At the r2SCAN meta-GGA level, the (100) surface of MgAg2Cu (I-4m2) (5.9 Å film) shows a density of states within about 0.2 eV of the Fermi level of 0.364 states/eV per atom. At the DFT-LDA level, NiTi(001) surface (Pnma, no. 62) (slab thickness = 10.1 Å) shows a density of states within about 0.2 eV of the Fermi level of 1.158 states/eV per atom. At the r2SCAN meta-GGA level, ScVB4(11-20) surface (P6/mmm, no. 191) (slab thickness = 4.5 Å) shows a density of states within about 0.2 eV of the Fermi level of 0.614 states/eV per atom. According to DFT (PBEsol), La3Fe2B2N3(100) surface (I4/mmm, no. 139) (slab thickness = 7.3 Å) has a density of states within about 0.2 eV of the Fermi level of 0.491 states/eV per atom, a spin polarisation near the Fermi level of -31.97 % and a largest spin moment on one atom of 2.119 μB. According to r2SCAN+SOC, V4Mo5(100) surface (I4/mmm, no. 139) (slab thickness = 9.1 Å) has a density of states within about 0.2 eV of the Fermi level of 1.302 states/eV per atom. At the rVV10 level, Li2MgIn(110) surface (Fm-3m, no. 225) (slab thickness = 14.1 Å) shows a density of states within about 0.2 eV of the Fermi level of 0.406 states/eV per atom. According to DFT (PBEsol), Nb4B2SnS(11-20) surface (P-6m2, no. 187) (slab thickness = 8.2 Å) has a density of states within about 0.2 eV of the Fermi level of 0.660 states/eV per atom. According to DFT (PBEsol), SrAuAg(110) surface (Pnma, no. 62) (slab thickness = 4.0 Å) has a density of states within about 0.2 eV of the Fermi level of 0.303 states/eV per atom. According to r2SCAN meta-GGA, a (100) film of La3B2N4 (≈7 Å thick, La → Y substitution at the outermost La sites) has a density of states within about 0.2 eV of the Fermi level of 0.318 states/eV per atom. At the HSE03 level, La4In2O(100) surface (I4/mmm, no. 139) (slab thickness = 4.9 Å) shows a density of states within about 0.2 eV of the Fermi level of 0.837 states/eV per atom. According to vdW-DF-cx, the (100) surface of cobalt monogermanide (CoGe) (Pnma, no. 62) (slab thickness = 13.4 Å) has a density of states within about 0.2 eV of the Fermi level of 0.952 states/eV per atom, a spin polarisation near the Fermi level of -27.02 % and a largest spin moment on one atom of 1.079 μB. At the r2SCAN meta-GGA level, Zr2TiNi(110) surface (P4mm, no. 99) (slab thickness = 6.5 Å) shows a density of states within about 0.2 eV of the Fermi level of 1.312 states/eV per atom. According to DFT (PBEsol), Ta5Pt (C2/m, no. 12) has a density of states within about 0.2 eV of the Fermi level of 0.660 states/eV per atom, a shear modulus (Hill average) of 82.60 GPa, a Young's modulus (Hill average) of 221.3 GPa, a Poisson's ratio (Hill average) of 0.340, a longitudinal speed of sound in a polycrystal of 4.378 km/s and a transverse speed of sound in a polycrystal of 2.157 km/s. According to r2SCAN meta-GGA, the (110) surface of Sc5ZrIn4 (P4/mmm) (9.3 Å film) has a density of states within about 0.2 eV of the Fermi level of 0.769 states/eV per atom. According to r2SCAN meta-GGA, GdRuSi(100) surface (P4/nmm, no. 129) (slab thickness = 10.4 Å) has a density of states within about 0.2 eV of the Fermi level of 0.633 states/eV per atom, a spin polarisation near the Fermi level of -2.91 % and a largest spin moment on one atom of 6.950 μB. According to DFT (PBEsol), a (110) film of TiTa2Ru4Al (≈9 Å thick, Al → Ag substitution at the outermost Al sites) has a density of states within about 0.2 eV of the Fermi level of 0.645 states/eV per atom. According to r2SCAN meta-GGA, a sheet of NbW2S3Te3 (Cm, no. 8) (number of layers: 3) has a density of states within about 0.2 eV of the Fermi level of 0.387 states/eV per atom. According to BEEF-vdW, Ni2AgCuIn8(110) surface (P422, no. 89) (slab thickness = 9.3 Å) (remark: doubtful) has a density of states within about 0.2 eV of the Fermi level of 0.552 states/eV per atom. According to r2SCAN meta-GGA, FePd5 (Cmmm, no. 65) has a density of states within about 0.2 eV of the Fermi level of 0.702 states/eV per atom, a spin polarisation near the Fermi level of -51.73 % and a largest spin moment on one atom of 3.518 μB. At the DFT (PBEsol) level, Tl2RuCl2Br4 (C2/m) shows a density of states within about 0.2 eV of the Fermi level of 0.539 states/eV per atom, a spin polarisation near the Fermi level of -91.37 % and a largest spin moment on one atom of 1.200 μB. According to DFT (PBEsol), the (111) surface of Ti3Ga (Pm-3m) (13.7 Å film) has a density of states within about 0.2 eV of the Fermi level of 1.333 states/eV per atom. At the DFT (PBEsol) level, CoNi2Al2 (R-3m, no. 166) shows a density of states within about 0.2 eV of the Fermi level of 0.815 states/eV per atom, a spin polarisation near the Fermi level of 4.19 %, a shear modulus (Hill average) of 73.74 GPa, a Young's modulus (Hill average) of 192.5 GPa, an elastic constant C11 of 265.3 GPa and an elastic constant C12 of 92.13 GPa. At the HSE06 hybrid DFT level, Mg4IrPtAl2(11-20) surface (P-6m2, no. 187) (slab thickness = 8.6 Å) shows a density of states within about 0.2 eV of the Fermi level of 0.458 states/eV per atom. At the DFT (PBEsol) level, Sc3TiIr4(110) surface (P4/mmm, no. 123) (slab thickness = 8.7 Å) shows a density of states within about 0.2 eV of the Fermi level of 0.660 states/eV per atom.